First-principles data

formula & system & method & remark & result \\
\hline
amorphous HfO2 surface bearing 6.7 OH groups per nm² & reaction O-H* + Hf(NMe2)4 → O-Hf(NMe2)3* + HNMe2 (Hf(NMe2)4 = tetrakis(dimethylamido)hafnium) at a full inhibitor layer of pyrrole (bound by pyrrole + OH* → C4H4N* + H2O; 3.3 per nm²), less one molecule per cell,, cell footprint 1.19 nm², gas pressure set to 10 Pa & transition-state theory on optB88-vdW//r²SCAN+rVV10 & not checked against measurements; from a constrained structure, not a true saddle; one patch of a glass that a learned potential made; the top may be a constrained point on the way into the layer; with estimated vibrations & log10 of the net turnover frequency in s⁻¹ at 150 °C, neglecting competing reactions 3.4; log10 of the net turnover frequency in s⁻¹ at 250 °C, neglecting competing reactions 1.8; log10 of the net turnover frequency in s⁻¹ at 350 °C, neglecting competing reactions 0.3 \\
amorphous Ta2O5 surface bearing 4.7 OH groups per nm² & reaction C4H12NOSi* + H2 → C4H13NOSi + H* at a full inhibitor layer of bis(dimethylamino)dimethylsilane (bound by SiMe2(NMe2)2 + H* → SiC4H12N* + C2H7N; 3.1 per nm²), cell footprint 1.27 nm², gas pressure set to 10 Pa & transition-state theory on optB88-vdW//r²SCAN+rVV10 & r2SCAN+rVV10 missed its lab check on layers' densities and losses; an unconfirmed saddle; one patch of a glass that a learned potential made; the loss may only thin the layer; the slab has a lower form; with estimated vibrations & log10 of the net turnover frequency in s⁻¹ at 150 °C, neglecting competing reactions -20.8; log10 of the net turnover frequency in s⁻¹ at 250 °C, neglecting competing reactions -15.1; log10 of the net turnover frequency in s⁻¹ at 350 °C, neglecting competing reactions -11.2; log10 of the net turnover frequency in s⁻¹ at 450 °C, neglecting competing reactions -8.7 \\
bare Mo(110) slab & reaction Ru(EtCp)2 → C14H17Ru* + H* (by C-H scission; Ru(EtCp)2 = bis(ethylcyclopentadienyl)ruthenium) at a full inhibitor layer of butanal (bound by butanal → C4H7O* + ½ H2; 5.9 per nm²), cell footprint 1.54 nm², gas pressure set to 10 Pa & transition-state theory on optB88-vdW//r²SCAN+rVV10 & not checked against measurements; a higher saddle may lie on the way; assumes that the H is carried off; the inhibitors move aside, over an unknown barrier; with estimated vibrations & log10 of the net turnover frequency in s⁻¹ at 150 °C, neglecting competing reactions -27.4; log10 of the net turnover frequency in s⁻¹ at 250 °C, neglecting competing reactions -22.5; log10 of the net turnover frequency in s⁻¹ at 350 °C, neglecting competing reactions -19.1 \\
amorphous TiO2 with 4.1 OH per nm² & reaction [C2H5O]* + Ru(tmm)(CO)3 → [C2H5O]Ru(tmm)(CO)2* + CO (Ru(tmm)(CO)3 = tricarbonyl(trimethylenemethane)ruthenium) at a full inhibitor layer of ethanol (bound by EtOH + OH* → C2H5O* + H2O; 4.1 per nm²), 1.46 nm² cell, gas at 10 Pa & transition-state theory on optB88-vdW//r²SCAN+rVV10 & not checked against measurements; an unconfirmed saddle; one patch of a glass that a learned potential made; the separated products may be too high; with estimated vibrations & log10 of the net turnover frequency in s⁻¹ at 150 °C, neglecting competing reactions -10.6; log10 of the net turnover frequency in s⁻¹ at 250 °C, neglecting competing reactions -8.7; log10 of the net turnover frequency in s⁻¹ at 350 °C, neglecting competing reactions -7.5 \\